Simulation summary

SrZnInGe2 (Imm2, #44); r2SCAN; formation energy from the elements -0.32 eV/atom